With rev-vdW-DF2//r2SCAN+rVV10, we obtain for the etch step (*N)2(*NH)Si(NH2) + HF(g) → (*N)2(*NH)SiF + NH3(g) (HF replacing NH2, with a neighbouring group of the surface as the proton's relay) on β-Si3N4(0001) with a NH2 coverage of 6.0 nm⁻² and a NH coverage of 6.0 nm⁻² (1.50 nm² surface cell) (remark: r2SCAN+rVV10 missed its lab check on barriers; a higher saddle may lie on the way; the saddle covers only a later part of the step; the saddle covers only part of the step) a barrier for the reverse step, starting from the adsorbed products of 2.12 eV.

Calculations on a vacancy of Hf in monoclinic HfO2 (P21/c) (charge +1, spin 1/2, about C1 symmetry) with PBEsol on HSE06 geometries (remark: a lower, rearranged state exists; the state is in doubt) yield a sum of Hf atomic spin populations of -0.01 electrons and a sum of O atomic spin populations of 1.01 electrons.